With r2SCAN, we obtain for RuRh2Pt (I4/mmm) a resistivity at 300 K of 8.4 μΩ cm. With r2SCAN+rVV10, we obtain for Fe₃RuSi₄ (Im3̄m) a calculated band gap of 0.00 eV.